First-principles data

Crystal	Case	Method	Remark	Result
solute hydrogen at the asymmetric (10 -6 -4 1)/(8 -6 -2 -9) interface between two hcp ruthenium grains misoriented by 70°	lowest arrangement found, 7.94 solute atoms per nm²	r2SCAN	the solute changed the boundary's structure; a lower structure may exist	shortest H-Ru distance 1.80 Å; mean Bader charge of the H solute atoms -0.23 e; mean Voronoi volume of the H solute atoms 9.3 Å³
interstitial H at the Σ7 (321)[-111] symmetric tilt grain boundary in CsCl-type RuAl	3.0 solute atoms per nm²	r2SCAN	-	shortest H-Ru distance 1.74 Å; shortest H-Al distance 1.94 Å; Bader charge of the H solute -0.41 e; expansion normal to the boundary, relative to the clean one 0.12 Å